- NiSe7Ta2 in C2/m, monoclinic, r²SCAN meta-GGA geometry, axes labelled c, a, b from longest to shortest: r²SCAN + Boltzmann transport with a constant mean free path (remark: not checked against measurements; without dispersion, so weakly bound layers or chains may lie too far apart) transverse orbital magnetoresistance Δρ/ρ (averaged over three axes, with field times mean free path at 100 T nm) 3.7 %, transverse orbital magnetoresistance Δρ/ρ (averaged over three axes, with field times mean free path at 1000 T nm) 98 %, longitudinal orbital magnetoresistance Δρ/ρ (averaged over three axes, with field times mean free path at 100 T nm) 1.7 %, longitudinal orbital magnetoresistance Δρ/ρ (averaged over three axes, with field times mean free path at 1000 T nm) 21 %